First-principles data

We ran r²SCAN on Ni-site Mn at the Σ11 symmetric tilt grain boundary with (113) boundary plane and [1-10] tilt axis in fluorite NiSi2 (areal solute density 1/0.72 nm⁻²) (remark: not checked against measurements) and found that its E_seg at the most stable segregation site, relative to a substitutional site in bulk NiSi2 (negative if bound) is 0.63 eV.
When Cl on a Si site at the Si-terminated NiSi2(111)/N-terminated TiN(111) coincidence interface (solute substitution for Si at a distance of 1.8 Å from the interface plane, one solute per 0.88 nm², 7:12 surface-cell coincidence, 10.9° rotation, strain on TiN -2.8% and -2.8%) is calculated with r²SCAN (remark: not checked against measurements; an idealized interface, with no sites tried inside the TiN; the solute relaxes over 1 Å off that site), the solute segregation energy, referenced to a substitutional site in bulk NiSi2 (negative values favour segregation) is -1.51 eV.
When Sb substituting for Si at the coincidence interface of Si-terminated NiSi2(111) with Ta-terminated WC-type TaN(0001) (one solute atom per 0.88 nm², matched at 7:12 surface cells, rotated by 10.9°, TaN strained by -1% and -1%) is calculated with r²SCAN (remark: not checked against measurements; an idealized interface, with no sites tried inside the TaN), the E_seg at the most stable segregation site, relative to a substitutional site in bulk NiSi2 (negative if bound) is -0.85 eV.
We ran r²SCAN on B substituting for Si at the metastable form of the coincidence interface of Si-terminated NiSi2(111) with O-terminated α-quartz SiO2(0001) (substituting for Si 0.6 Å from the interface plane, towards the SiO2, one solute atom per 0.88 nm², matched at 7:4 surface cells, rotated by 19.1°, SiO2 strained by 2.4% and 2.4%) (remark: not checked against measurements; an idealized interface, with no sites tried inside the SiO2; the partner has distorted; the clean interface may be only metastable) and found that its solute segregation energy, referenced to a substitutional site in bulk NiSi2 (negative values favour segregation) is -0.22 eV.